Simulation summary

Task: estimate the transition-state theory on HSE06-D3(BJ)//r²SCAN+rVV10 result for the reaction O-H* + Ru(cymene)(chd) → O-Ru(chd)(cymene·H)* (Ru(cymene)(chd) = (1,3-cyclohexadiene)(p-cymene)ruthenium) at a full inhibitor layer of bis(dimethylamino)dimethylsilane (bound by SiMe2(NMe2)2 + H* → SiC4H12N* + C2H7N; 2.1 per nm²) on a-SiO₂ with a surface OH coverage of 4.1 per nm² (1.45 nm² cell, gas at 10 Pa) (remark: not checked against measurements; from a constrained structure, not a true saddle; one patch of a glass that a learned potential made; the slab has a lower form; with estimated vibrations).
Answer: log10 of the forward rate constant from the adsorbed state (s⁻¹) at 250 °C -9.5

Task: estimate the transition-state theory on ωB97M-V//r²SCAN+rVV10 result for the reaction NH2* + BuPO3H2 → O2P(OH)Bu* + NH3 (BuPO3H2 = butylphosphonic acid) on AlN(0001), with NH2 on three in four of the top Al atoms and NH3 on the rest (1.00 nm² cell, gas at 10 Pa) (remark: r2SCAN+rVV10 missed its lab check on sticking probabilities; a higher saddle may lie on the way; the polar slab has an unscreened field; with estimated vibrations).
Answer: log10 of the forward rate constant from the adsorbed state (s⁻¹) at 250 °C -14.8

Task: estimate the transition-state theory on rev-vdW-DF2//r²SCAN+rVV10 result for the reaction Ru(tmm)(CO)3 → Ru(tmm)(CO)2* + CO* (Ru(tmm)(CO)3 = tricarbonyl(trimethylenemethane)ruthenium) on clean Co(0001) (0.84 nm² cell, gas at 10 Pa) (remark: this method missed its lab check on sticking probabilities; the adsorbed molecule has a nearly broken bond).
Answer: log10 of the forward rate constant from the adsorbed state (s⁻¹) at 250 °C 11.2

Task: estimate the transition-state theory on optB88-vdW//r²SCAN+rVV10 result for the reaction Hf(NMe2)4 → Hf(NMe2)3* + NMe2* (Hf(NMe2)4 = tetrakis(dimethylamido)hafnium) at a full inhibitor layer of 3-hexyne (bound by hexyne + H* → C6H11*; 2.8 per nm²), less one molecule per cell, on Cu2O(100) with 5.6 bridging OH per nm² (a model of copper's native oxide) (1.43 nm² cell, gas at 10 Pa) (remark: not checked against measurements; an unconfirmed saddle; with estimated vibrations).
Answer: log10 of the forward rate constant from the adsorbed state (s⁻¹) at 250 °C -1.9

Task: estimate the transition-state theory on optB88-vdW//r²SCAN+rVV10 result for the reaction O-H* + MoCl5 → O-MoCl4* + HCl at a full inhibitor layer of phenol (bound by phenol + OH* → C6H5O* + H2O; 3.6 per nm²) on amorphous Al2O3 with 7.2 OH per nm² (1.11 nm² cell, gas at 10 Pa) (remark: not checked against measurements; from a constrained structure, not a true saddle; one patch of a glass that a learned potential made; the slab has a lower form; with estimated vibrations).
Answer: log10 of the forward rate constant from the adsorbed state (s⁻¹) at 400 °C -5.7

Task: estimate the transition-state theory on optB88-vdW//r²SCAN+rVV10 result for the reaction [CH3O3S]* + MoCl5 → Cl* + [CH3O3S]MoCl4* at a full inhibitor layer of methanesulfonic acid (bound by MeSO3H → CH3SO3* + ½ H2; 6.1 per nm²), less one molecule per cell, on bare W(110) (1.48 nm² cell, gas at 10 Pa) (remark: not checked against measurements; the reference layer relaxed to a lower form; with estimated vibrations).
Answer: log10 of the forward rate constant from the adsorbed state (s⁻¹) at 400 °C -3.4

Task: estimate the transition-state theory on rev-vdW-DF2//r²SCAN+rVV10 result for the reaction N-H* + WCl5 → N-WCl4* + HCl at a full inhibitor layer of acetylacetone (enol) (bound by Hacac + NH2* → C5H7O2* + NH3; 3.4 per nm²) on amorphous Si3N4 with 4.3 NH2 and 4.3 NH per nm² (1.16 nm² cell, gas at 10 Pa) (remark: not checked against measurements; a structure isn't fully relaxed; from a constrained structure, not a true saddle; its edge-sharing tetrahedra may be unusually reactive; one patch of a glass that a learned potential made; other bonds change too; the slab has a lower form; with estimated vibrations).
Answer: log10 of the forward rate constant from the adsorbed state (s⁻¹) at 400 °C -20.3

Q: What does transition-state theory on optB88-vdW//r²SCAN+rVV10 give for the reaction C5H13O2Si* + H2O → C5H14O3Si + H* at a full inhibitor layer of trimethoxy(propyl)silane (bound by Si(nPr)(OMe)3 → SiC5H13O2* + CH2O* + ½ H2; 2.0 per nm²) on clean Mo(110) (1.54 nm² cell, gas at 10 Pa) (remark: r2SCAN+rVV10 missed its lab check on layers' densities and losses; a higher saddle may lie on the way; a lower path may exist; with estimated vibrations)?
A: The log10 of the forward rate constant from the adsorbed state (s⁻¹) at 250 °C is -5.3.